Calculated properties

formula & space group & system & method & remark & result \\
\hline
Y$_3$AlO$_6$ & Cm, No. 8 & (010)-oriented surface, film thickness 5.2 Å & revPBE & doubtful: it includes the strain energy of another functional's geometry & surface energy γ 0.78 J m⁻² \\
Ti$_3$N$_2$O$_3$ & Cm, No. 8 & niobium substituting for titanium (site 5 of 6), 16.7% Nb doping & TPSS & doubtful & total spin moment m$_s$ of the cell 0.356 Bohr magnetons; highest spin moment of any atom 0.100 Bohr magnetons \\
GaBSb$_2$ & P$\bar{4}$m2, No. 115 & - & PBE & - & cell length a 4.024 Å; unit-cell parameter c 5.871 Å; calculated density 5.662 g/cm3; mean nearest-neighbor separation 2.436 Å; average distance between Sb and its 4 nearest neighbours 2.496 Å \\
Sc$_3$In$_2$N$_5$ & C2/m, No. 12 & lead substituting for scandium (site 1 of 2), 1 out of 9 & PBE & - & cell length a 10.81 Å; lattice constant b 3.291 Å; unit-cell parameter c 8.048 Å; mean dopant-site bond length (CN = 6) 2.421 Å; relative change in mean atomic volume 2.843 % \\
ScGa$_2$AlN$_4$ & P$\bar{4}$2m, No. 111 & tin substituting for aluminum, 1 out of 4 & PBEsol & - & cell length a 4.624 Å; unit-cell parameter c 4.568 Å; mean dopant-site bond length (CN = 4) 2.106 Å; relative change in mean atomic volume 3.160 % \\
Mo$_2$S$_2$SeTe & P3m1, No. 156 & neutral molybdenum-on-tellurium antisite defect, 24-atom cell, μ$_i$ = μ$_i$(pure element) & SevenNet-l3i5 (machine-learned potential) & doubtful: it includes the strain energy of another functional's geometry & defect formation energy 2.88 eV \\
TeO2 & P212121 & (010) surface, 4.9 Å film & HSE06@PBE & - & electron affinity χ 2.22 eV \\
Al$_4$SnO$_8$ & C2/m, No. 12 & neutral vacant aluminum site (4-fold site), 39-atom cell, μ$_i$ = μ$_i$(pure element) & SevenNet-l3i5 (machine-learned potential) & - & defect formation energy 11.76 eV \\
NiO & P4$_2$/mmc, No. 131 & neutral vacant oxygen site, 32-site supercell & vdW-DF-cx & - & calculated gap between the highest occupied and lowest unoccupied levels 0.000 eV \\
TeS$_3$ & Im$\bar{3}$m, No. 229 & - & PBEsol & - & electronic density of states near the Fermi level (within about 0.2 eV) 0.598 states/eV per atom \\
GeSi$_2$N$_4$ & P2$_1$/m, No. 11 & (010)-oriented surface, film thickness 5.9 Å & r2SCAN & doubtful: it includes the strain energy of another functional's geometry & surface energy γ 2.62 J m⁻² \\
PbF4 & I4/mmm & sheet, 2 layers & HSE06@PBE & - & ionization potential (IP) 12.13 eV \\